crystal	space group	method	result
Hg2K	Imma	DFT (r2SCAN)	avg. Bader vol. (K) 22.6 Å^3; avg. Bader vol. (Hg) 36.3 Å^3
YGaSi	P63/mmc	DFT (r2SCAN)	avg. Bader vol. (Y) 16.2 Å^3; avg. Bader vol. (Ga) 20.0 Å^3; avg. Bader vol. (Si) 22.6 Å^3
Hf2AuZn6	P-3m1	DFT (r2SCAN)	avg. Bader vol. (Hf) 16.3 Å^3; avg. Bader vol. (Au) 21.5 Å^3; avg. Bader vol. (Zn) 15.1 Å^3
C44H32	P-1	r2SCAN+rVV10	avg. Bader vol. (C) 10.4 Å^3; avg. Bader vol. (H) 6.8 Å^3
LaCoGa	C2/m	DFT (r2SCAN)	avg. Bader vol. (La) 22.6 Å^3; avg. Bader vol. (Co) 16.1 Å^3; avg. Bader vol. (Ga) 21.2 Å^3
TlPbUBr6	P-31c	r2SCAN+U	avg. Bader vol. (Tl) 34.9 Å^3; avg. Bader vol. (Pb) 25.7 Å^3; avg. Bader vol. (U) 23.0 Å^3; avg. Bader vol. (Br) 43.7 Å^3
BaLiCsP2O7	P21/c	DFT (r2SCAN)	avg. Bader vol. (Cs) 37.7 Å^3; avg. Bader vol. (Li) 3.1 Å^3; avg. Bader vol. (Ba) 24.9 Å^3; avg. Bader vol. (P) 2.9 Å^3; avg. Bader vol. (O) 18.0 Å^3
TaScB3	Cmcm	DFT (r2SCAN)	avg. Bader vol. (Sc) 8.9 Å^3; avg. Bader vol. (Ta) 13.5 Å^3; avg. Bader vol. (B) 9.9 Å^3
Fe4MnNb	F-43m	DFT (r2SCAN)	avg. Bader vol. (Nb) 14.8 Å^3; avg. Bader vol. (Mn) 12.8 Å^3; avg. Bader vol. (Fe) 12.8 Å^3
InIrTi4	C2/m	DFT (r2SCAN)	avg. Bader vol. (Ti) 13.2 Å^3; avg. Bader vol. (Ir) 24.9 Å^3; avg. Bader vol. (In) 22.9 Å^3
Sr2SiS4	P21/m	DFT (r2SCAN)	avg. Bader vol. (Sr) 19.1 Å^3; avg. Bader vol. (Si) 5.4 Å^3; avg. Bader vol. (S) 32.2 Å^3
AuRhV6	Pm-3	DFT (r2SCAN)	avg. Bader vol. (V) 11.3 Å^3; avg. Bader vol. (Rh) 20.9 Å^3; avg. Bader vol. (Au) 22.2 Å^3
GaNi2YSr2O7	Ima2	r2SCAN+U	avg. Bader vol. (Sr) 16.1 Å^3; avg. Bader vol. (Y) 12.3 Å^3; avg. Bader vol. (Ni) 9.7 Å^3; avg. Bader vol. (Ga) 9.5 Å^3; avg. Bader vol. (O) 13.8 Å^3
NiPt3	I4/mmm	DFT (r2SCAN)	avg. Bader vol. (Ni) 10.0 Å^3; avg. Bader vol. (Pt) 15.8 Å^3
tantalum diphosphide (TaP2)	C2/m	DFT (r2SCAN)	avg. Bader vol. (Ta) 12.4 Å^3; avg. Bader vol. (P) 17.7 Å^3
NiTa2P	Amm2	DFT (r2SCAN)	avg. Bader vol. (Ta) 14.2 Å^3; avg. Bader vol. (Ni) 12.7 Å^3; avg. Bader vol. (P) 16.0 Å^3
Y3HfNi8	R3m	DFT (r2SCAN)	avg. Bader vol. (Y) 14.2 Å^3; avg. Bader vol. (Hf) 14.8 Å^3; avg. Bader vol. (Ni) 14.8 Å^3
Y3K9Si12O32F2	P-1	DFT (r2SCAN)	avg. Bader vol. (K) 20.3 Å^3; avg. Bader vol. (Y) 12.6 Å^3; avg. Bader vol. (Si) 2.8 Å^3; avg. Bader vol. (O) 17.4 Å^3; avg. Bader vol. (F) 20.4 Å^3
Pd6RhBa12	R-3	DFT (r2SCAN)	avg. Bader vol. (Ba) 36.2 Å^3; avg. Bader vol. (Rh) 42.6 Å^3; avg. Bader vol. (Pd) 47.3 Å^3
ZnNi2Ca2	C2/c	DFT (r2SCAN)	avg. Bader vol. (Ca) 14.4 Å^3; avg. Bader vol. (Ni) 22.1 Å^3; avg. Bader vol. (Zn) 21.9 Å^3
SnPt4Sr2As3	P-4m2	DFT (r2SCAN)	avg. Bader vol. (Sr) 18.0 Å^3; avg. Bader vol. (Pt) 23.7 Å^3; avg. Bader vol. (Sn) 19.7 Å^3; avg. Bader vol. (As) 19.0 Å^3
ZnAu12Pd3	P4/mmm	DFT (r2SCAN)	avg. Bader vol. (Pd) 15.4 Å^3; avg. Bader vol. (Au) 17.6 Å^3; avg. Bader vol. (Zn) 11.4 Å^3
In4Mg5	I4/mmm	DFT (r2SCAN)	avg. Bader vol. (Mg) 10.3 Å^3; avg. Bader vol. (In) 38.7 Å^3
SrGaGe2	P-3m1	DFT (r2SCAN)	avg. Bader vol. (Sr) 20.0 Å^3; avg. Bader vol. (Ga) 18.9 Å^3; avg. Bader vol. (Ge) 28.6 Å^3
AuAsAt	P-1	r2SCAN+rVV10	avg. Bader vol. (Au) 25.3 Å^3; avg. Bader vol. (As) 22.1 Å^3; avg. Bader vol. (At) 46.3 Å^3
Re4ThP2	Cmmm	DFT (r2SCAN)	avg. Bader vol. (Th) 20.1 Å^3; avg. Bader vol. (Re) 15.5 Å^3; avg. Bader vol. (P) 15.7 Å^3
Fr2SiTe4	C2/m	r2SCAN+rVV10	avg. Bader vol. (Fr) 46.1 Å^3; avg. Bader vol. (Si) 15.7 Å^3; avg. Bader vol. (Te) 49.5 Å^3
matlockite-type calcium bromide fluoride	-	r2SCAN+rVV10	avg. Bader vol. (Ca) 12.4 Å^3; avg. Bader vol. (Br) 34.5 Å^3; avg. Bader vol. (F) 12.6 Å^3
Mg2FeWO6	P1	r2SCAN+U	avg. Bader vol. (Mg) 4.7 Å^3; avg. Bader vol. (Fe) 9.7 Å^3; avg. Bader vol. (W) 8.6 Å^3; avg. Bader vol. (O) 13.2 Å^3
PdNiSc2Sb2	Pm	DFT (r2SCAN)	avg. Bader vol. (Sc) 11.5 Å^3; avg. Bader vol. (Ni) 17.1 Å^3; avg. Bader vol. (Pd) 22.3 Å^3; avg. Bader vol. (Sb) 28.9 Å^3
AlMgLa4	C2/m	DFT (r2SCAN)	avg. Bader vol. (La) 32.9 Å^3; avg. Bader vol. (Mg) 28.6 Å^3; avg. Bader vol. (Al) 34.9 Å^3
InFe2Ba3O8	P-3m1	r2SCAN+U	avg. Bader vol. (Ba) 23.7 Å^3; avg. Bader vol. (Fe) 9.1 Å^3; avg. Bader vol. (In) 11.1 Å^3; avg. Bader vol. (O) 15.2 Å^3